Calculated properties

Formula, Symmetry, Functional, Remark, Energy of mixing from Ba2TiPbO6 and Sr2TiPbO6 in the P4mm structure [meV/atom]
orthorhombic BaSrTiPbO6, "Pmm2, #25", SevenNet-0 (machine-learned potential), doubtful: the cell and its end members may not have kept one structure, 4.055